r²SCAN+rVV10 gives K2TlRhCl8 in P2/m, monoclinic an electron density-of-states effective mass of 2.2 m₀, an effective density of states in the conduction band at 300 K of 8.2e+19 cm^-3, a gap to the next-higher conduction band of 0.40 eV, an effective mass of holes of 4.9 m₀, a m*_DOS,h of 9.3 m₀ and an effective DOS N_v (T = 300 K) of 7.2e+20 cm^-3.

r²SCAN predicts that NaGd(SeO4)2 in P-1, triclinic has an electron density-of-states effective mass of 1.9 m₀, an effective density of states in the conduction band at 300 K of 6.3e+19 cm^-3, an energy offset of the next same-spin conduction band of 0.01 eV, an absolute energy difference between the majority- and minority-spin conduction band edges of 0.04 eV, an effective mass of holes of 6.8 m₀ and a m*_DOS,h of 7.6 m₀.

r²SCAN+rVV10 gives Tl2InGaTe4 in I-42m an electron density-of-states effective mass of 0.46 m₀, an effective density of states in the conduction band at 300 K of 7.8e+18 cm^-3, a gap to the next-higher conduction band of 1.28 eV, an effective mass of holes of 0.44 m₀, a m*_DOS,h of 0.60 m₀ and an effective DOS N_v (T = 300 K) of 1.2e+19 cm^-3.

r²SCAN+U predicts that Li2FeV(PO4)2F2 in P-1, triclinic has an electron density-of-states effective mass of 19 m₀, an effective density of states in the conduction band at 300 K of 2.1e+21 cm^-3, an energy offset of the next same-spin conduction band of 0.00 eV, an effective mass of holes of 21 m₀, a m*_DOS,h of 14 m₀ and an effective DOS N_v (T = 300 K) of 1.4e+21 cm^-3.